{"formula": "Al(CH3)3Cl* + Ti(CH3)Cl2* ⟶ Ti(CH3)2Cl2* + Al(CH3)2Cl* step at the Al-terminated γ-TiAl (110) slab", "xc": "rev-vdW-DF2", "remark": "this method puts whole depositions too far uphill", "ΔE_rxn (species adsorbed separately) [eV]": -0.87}
{"formula": "bare α-Al2O3(0001)", "case": "surface Al atom (bonded to 3 O, and to N of the adsorbate; 0.1 Å above the adsorbate-free surface's top heavy atom) beside intact adsorbed NF3, coverage 0.73 per nm²", "xc": "r2SCAN ΔSCF on r2SCAN+rVV10 geometries", "remark": "its lab check passed, but had no case like this; at best metastable, as a reacted form is lower", "binding energy offset of the aluminum 2p3/2 photoemission peak from the substrate's own peak [eV]": 0.16, "initial-state Al 2p3/2 chemical shift referenced to the substrate signal [eV]": -0.26, "relaxation contribution to the Al 2p3/2 chemical shift with respect to the substrate peak [eV]": 0.42}
{"formula": "the aqueous cleavage of the Si-O bond of Si(OSiH3)2F-OSiH3 (a cluster model of SiO2) by water", "case": "3 further explicit waters, in pure water, associative path", "xc": "ωB97M-V/C-PCM//B3LYP-D4", "remark": "this method missed its lab check; in ωB97M-V/SMD it lies below a neighboring minimum, so is no barrier from that side", "ΔG(TS3, H transfer) vs. separated reactants at 25 °C [kJ mol⁻¹]": 60.2}
{"formula": "OH-terminated amorphous SiO2 (4.1 OH nm⁻²)", "case": "surface O atom (bonded to Si, and to Si of the adsorbate; 0.4 Å below the adsorbate-free surface's top heavy atom) beside the adsorbed product of the step O-H* + SiH2(NEt2)2 → O-SiH2(NEt2)* + HNEt2, coverage 0.69 × 10¹⁴ cm⁻²", "xc": "HSE06 ΔSCF on r2SCAN+rVV10 geometries", "remark": "its lab check passed, but had no case like this; one small patch, and a learned potential made the glass; the surface is metastable, as it has a lower form; the product may have lower forms", "O 1s BE (vs. E_vac of the adsorbate-free surface, one-point calibration to experiment) [eV]": 538.08, "binding energy offset of the oxygen 1s photoemission peak from the substrate's own peak [eV]": -0.09}
{"formula": "gas-phase electron-impact dissociative ionization e + RuHF → RuF⁺ + H + 2e", "xc": "ωB97M-V//ωB97X-D3(BJ)", "remark": "not checked against measurements; a ground state's spin is unsure", "thermodynamic threshold energy at 0 K [eV]": 10.87}
{"formula": "substitutional Cl on the Al site at the Σ5 (210)[001] symmetric tilt grain boundary in L1₂-ordered Al3Sc", "case": "Al-site substitution at the loosest site, GB area per solute 1.12 nm²", "xc": "r2SCAN", "remark": "not checked against measurements", "ΔE_seg from a substitutional site in bulk Al3Sc (negative = attractive) [eV]": -1.05}
{"formula": "hydrogenated amorphous silicon carbonitride (SiCN:H) with 39% H (modelled as Si36N22C28H54)", "case": "one CO molecule", "xc": "PBE0-D3(BJ) on r2SCAN+rVV10 geometries", "remark": "not checked against measurements; the glass is a bond-switching model; for the intact gas, which may also react with the glass; in some cells the gas only turns or shifts at the saddle", "median of E_TS − E_gas for permeation over 5 cells (TS: highest point of the easiest path through the glass, gas: free-gas reference state) [eV]": 0.31, "diffusion energy barrier ΔE_diff (top of the easiest pathway through the glass, with the lowest-energy site as zero), median value for 5 cells [eV]": 0.50}
{"formula": "bare GaP (001) slab with a mixed-dimer 2×4 reconstruction", "case": "reaction As2(g) → As2* (adsorption of a growth species), 2.36 nm² slab cell", "xc": "ωB97M-V//r2SCAN+rVV10", "remark": "not checked against measurements; a bond of the slab itself opens", "E_ads (negative for exothermic adsorption) [eV]": -3.77}